We ran PBEsol on r2SCAN geometries on an extra In atom in amorphous Si4O5N2 (mean over cells' lowest sites) (remark: not checked against measurements; a learned potential made the glass; inside a band) and found that its transition level above valence band (+3/+2) is -0.74 eV and its transition level above valence band (+2/+1) is -0.23 eV.
We ran r2SCAN with HSE06 band edges on Cr on Si's site in α-Si3N4 in P31c (on the 6c site with 4 N neighbours at a mean 1.74 Å) (remark: less sure for a partly filled d or f shell; the host's gap may be too narrow; this method missed its lab check) and found that its transition level above valence band (+1/0) is 0.90 eV, its transition level below conduction band (+1/0) is 5.24 eV, its transition level above valence band (0/-1) is 3.38 eV and its transition level below conduction band (0/-1) is 2.75 eV.
When an adatom of Y on free-standing monolayer InSe is calculated with dielectric-dependent range-separated hybrid r2SCAN (remark: such values missed their lab check), the transition level above valence band (+2/+1) is 0.61 eV, the transition level below conduction band (+2/+1) is 2.57 eV and the transition level relative to the vacuum level (+2/+1) is -6.33 eV.
We ran G₀W₀@r2SCAN + r2SCAN+rVV10 relaxation energies on Mo on Ge's site in cristobalite-like GeSe2 in I-42d (remark: less sure for a partly filled d or f shell; a charge may not be stable; not converged with the cell's size; not checked against measurements) and found that its transition level above valence band (+2/+1) is 0.12 eV.
When Ta on Mo's site beside O on S's site in free-standing monolayer 2H-MoS2 is calculated with r2SCAN+rVV10 with spin–orbit coupling (remark: such values missed their lab check), the transition level above valence band (+1/0) is -0.25 eV, the transition level below conduction band (+1/0) is 1.98 eV, the transition level relative to the vacuum level (+1/0) is -6.38 eV, the transition level above valence band (0/-1) is 0.62 eV, the transition level below conduction band (0/-1) is 1.11 eV and the transition level relative to the vacuum level (0/-1) is -5.51 eV.
When interstitial P in α-Al2O3 in R-3c is calculated with G₀W₀@r2SCAN + r2SCAN relaxation energies (remark: a lower state may be missing; not converged with the cell's size; an unsure finite-size correction; the host's gap may be too narrow; not checked against measurements), the transition level above valence band (+5/+4) is 2.33 eV and the transition level above valence band (+4/+3) is 2.66 eV.
When N_O in amorphous In-Ga-Zn-O (In:Ga:Zn = 2:1:3) (original local environment of the O site: 1 Ga at 1.86 Å, 2 Zn at 1.99 and 2.07 Å, 1 In at 2.24 Å) is calculated with DFT-HSE06 (remark: a learned potential made the glass; not checked against measurements, and a related check on crystals missed; one site in one model), the transition level above valence band (+1/-1) is 1.03 eV.
When C on Be's site in wurtzite BeO in P63mc is calculated with DFT-HSE06 (remark: the host's gap may be too narrow), the transition level above valence band (-3/-4) is 7.88 eV and the transition level below conduction band (-3/-4) is 1.69 eV.
We ran DFT-r2SCAN on Rh(Si) in zinc-blende Si0.5Ge0.5 (ordered alloy, ground-state structure in each charge state) (remark: the same atoms are lower as another defect; the spin is unsure; not checked against measurements) and found that its transition level above valence band (0/-1) is 0.68 eV, its pressure coefficient of the transition level's height above the valence band (0/-1) is -6 meV/GPa and its pressure coefficient of the transition level's depth below the conduction band (0/-1) is -12 meV/GPa.
When Ag on Ti's site in rutile TiO2 in P42/mnm (net spin 0 μB at charge -1 and 1 μB at charge -2, in a metastable form at charge -2) is calculated with HISS (remark: the spin is unsure; depends on the cell's size; this method missed its lab check), the transition level above valence band (-1/-2) is 1.48 eV and the transition level below conduction band (-1/-2) is 2.67 eV.
We ran r2SCAN+rVV10 on substitutional S on the O site in freestanding SnO monolayer (remark: such values missed their lab check) and found that its transition level above valence band (+1/0) is -0.12 eV, its transition level below conduction band (+1/0) is 3.54 eV, its transition level relative to the vacuum level (+1/0) is -5.97 eV, its transition level above valence band (0/-1) is 2.87 eV, its transition level below conduction band (0/-1) is 0.54 eV and its transition level relative to the vacuum level (0/-1) is -2.98 eV.
When Ga(Ge) in quartz-type germania is calculated with r2SCAN with HSE06 band edges + a polaron self-interaction correction (remark: the host's gap may be too narrow; the carriers probably lie mostly on the host's atoms; this method missed its lab check), the transition level above valence band (0/-1) is 2.24 eV and the transition level below conduction band (0/-1) is 3.24 eV.
We ran G₀W₀@r2SCAN + r2SCAN relaxation energies on C(i) in tetragonal BTO in P4mm (remark: the perfect host is probably unstable at 0 K; a lower state may be missing; the host's gap is unsure; the carriers probably lie mostly on the host's atoms; not converged with the cell's size; not checked against measurements) and found that its transition level above valence band (0/-1) is 2.96 eV.
We ran HSE06 + a hydrogenic model with r2SCAN's band mass on Sc(W) in tungstenite (tungsten disulphide) in P63/mmc (remark: less sure for a partly filled d or f shell; not checked against measurements) and found that its transition level above valence band (0/-1) is 0.09 eV and its transition level below conduction band (0/-1) is 1.50 eV.
When an extra Pb atom in hydrogenated amorphous silicon carbonitride (SiCN:H) with 39% H (mean over cells' lowest sites) is calculated with PBEsol on r2SCAN geometries (remark: not checked against measurements; the glass is a bond-switching model), the transition level above valence band (+2/0) is 0.88 eV.
When Fe(Ga) in IGZO in P2/m (cation-ordered cell, minimum-energy defect configuration for every charge state) is calculated with DFT-r2SCAN (remark: not checked against measurements), the transition level above valence band (+1/0) is 0.40 eV, the pressure coefficient of the transition level's height above the valence band (+1/0) is 3 meV/GPa and the pressure coefficient of the transition level's depth below the conduction band (+1/0) is 16 meV/GPa.